{"compound": "heavily doped Ge (Fd-3m) with Be substituting for 0.781% of the host atoms (3.4×10²⁰ cm⁻³)", "system": "periodic arrangement of neutral dopant atoms, undoped bulk r2SCAN cell dimensions, without spin-orbit coupling, E_CBM evaluated at L", "method": "DFT (r2SCAN)", "remark": "not checked against measurements", "energy shift on doping of the lowest component of the split conduction band minimum [eV]": 0.032, "unfolding weight of the lowest-energy CBM sublevel [%]": 75, "energy shift on doping of the second-lowest component of the split conduction band minimum [eV]": 0.098, "unfolded spectral weight of the second-lowest component of the split conduction band minimum [%]": 19}
{"compound": "Ir1 Si1", "space_group": "Pnma", "system": "zinc diffusion by exchange with a vacancy, replacing silicon, paired with a silicon vacancy, b the shortest and c the longest axis", "method": "optB86b-vdW on r²SCAN geometries", "remark": "not checked against measurements; activation energies built on it missed their lab check", "migration energy along [010] [eV]": 0.97, "upper bound on the barrier to 3D long-range migration, E_m [eV]": 1.66, "E_saddle,max (solute hops) − E_min (solute–vacancy pair) [eV]": 0.52}
{"compound": "4H-SiC", "space_group": "P63mc", "system": "C on Si's site next to Sc on Si's site, 4H polytype, charge -1, C1 symmetry, local vibrational mode: the 2nd highest of 5, mostly of atoms other than the defect's C, in a phonon gap", "method": "DFT (r2SCAN)", "remark": "its lab check passed, but had no case like this", "harmonic vibrational frequency [1/cm]": 710, "harmonic vibrational frequency (96-site supercell, single k-point) [1/cm]": 707}
{"compound": "otherwise uncovered (110) surface of GaAs", "system": "reaction CH3* + H* → CH4(g) (recombinative desorption) at two bonded surface atoms (In-CH3 and As-H), 1.35 nm² surface cell", "method": "transition-state theory on r²SCAN+rVV10", "remark": "this method missed its lab check on barriers; a higher saddle may lie on the way", "common logarithm of the reaction rate constant over the barrier (s⁻¹) at T = 400 °C": 1.6, "common logarithm of the reaction rate constant over the barrier (s⁻¹) at T = 550 °C": 3.6, "common logarithm of the reaction rate constant over the barrier (s⁻¹) at T = 700 °C": 5.1}
{"compound": "clean Ru(0001)", "system": "surface Ru atom (bonded to 9 Ru, and to Ti of the adsorbate; level with the adsorbate-free surface's top heavy atom) beside intact adsorbed TiF4, θ = 0.99 nm⁻²", "method": "r²SCAN on r²SCAN+rVV10 geometries", "Bader charge on Ru in the ground state [e]": -0.32, "QTAIM charge of Ru in the presence of the core hole, including the hole's charge [e]": -0.58}
{"compound": "a-In–Ga–Zn–O with cation ratio In:Ga:Zn = 1:4:1", "system": "O atom (bonded to 1 In, 1 Ga and 1 Zn; 2.35 Å from the defect) at an O vacancy holding one H (charge -1; as H on metal; the missing O was bonded to 1 In, 1 Ga and 1 Zn; nearest metals Ga at 1.5 Å, In at 1.8 Å, Zn at 2.3 Å, In at 3.4 Å and Ga at 3.6 Å)", "method": "DFT (r2SCAN)", "remark": "not checked against measurements; a learned potential made the glass; metals trap two of the electrons, and in HSE06 such forms are almost never as stable as charge +1; without the cell's charged background, about 0.2 eV higher per unit of positive charge; with the core hole its sign may differ", "initial-state chemical shift of the O 1s binding energy from its mean in the defect-free film [eV]": -0.72, "initial-state contribution to the O 1s binding energy shift, referenced to the same atom with no defect present [eV]": 0.39}
{"compound": "reaction MoCp2Cl2* → Mo(cyclo[CCHCHCHCH])CpCl2* + H* on Mo(110) precovered with 9.1 NH per nm²", "system": "surface cell area 1.75 nm²", "method": "harmonic transition-state theory on r²SCAN+rVV10//rev-vdW-DF2", "remark": "the same calculation in rev-vdW-DF2 missed its lab check on clean surfaces' barriers; the layer rearranges into a higher form than its reference, and a lower one may exist; an adsorbed state may be short-lived; the layer has a lower arrangement that the search missed; the barrier may be too low, as DFT didn't follow the whole path; may be too fast, as any rise to the separated fragments isn't counted", "base-10 logarithm of the forward reaction rate constant in s⁻¹ at 200 °C": 10.3, "base-10 logarithm of the forward reaction rate constant in s⁻¹ at 300 °C": 10.6, "base-10 logarithm of the forward reaction rate constant in s⁻¹ at 400 °C": 10.7}
{"compound": "cyclo[CH(CH₃)CH₂CH₂CH₂CH₂]* → cyclo[C(CH₃)CH₂CH₂CH₂CH₂]* + H* on Hf/N-terminated HfN(100)", "method": "rev-vdW-DF2", "remark": "not checked against measurements", "reaction energy for separately adsorbed reactants and products [eV]": -0.16}